Calculated properties

- tetragonal Sr2RbCs2Cl7 in I4/mmm, No. 139: r²SCAN+rVV10 formation enthalpy -2.58 eV per atom
- tetragonal Ga4Au3MgSr2 in P-4m2, No. 115: r²SCAN formation enthalpy -0.58 eV per atom